DFT results

r2SCAN+rVV10 predicts that OH group replacing one S atom in a suspended 1T-SnS2 monolayer (remark: a shallow level, mostly set by the cell's size; depends on the cell's size; such values missed their lab check) has a (+/0) charge transition level above the VBM of 1.56 eV, a (+/0) charge transition level below the CBM of 0.40 eV and an ε(+1/0) − E_vac of -5.56 eV. PBEsol gives orthorhombic Nb4V2Si5 (#72) (r2SCAN structure, axes c < a < b) a ballistic conductance per unit area across the (001) plane of 0.415 ×10¹⁵ S/m², a ballistic conductance per unit area across the (100) plane of 0.375 ×10¹⁵ S/m², a ballistic conductance per unit area across the (010) plane of 0.288 ×10¹⁵ S/m², a ballistic conductance per unit area across the (110) plane of 0.366 ×10¹⁵ S/m², a ballistic conductance per unit area across the (101) plane of 0.421 ×10¹⁵ S/m² and a ballistic conductance per unit area across the (011) plane of 0.413 ×10¹⁵ S/m².